We ran DFT-LDA on MnO (manganese(II) oxide) (Cmc2₁, orthorhombic) and found that its largest single-site spin moment (m_max) is 3.876 μ_B. Measurements on MnO (Fm-3m) find an ordered moment of 4.8 μB (for Mn).
When Au1 Bi3 Ni1 (P2₁/m, monoclinic) is calculated with optB86b-vdW, the mean atomic volume is 24.6 Å^3/atom.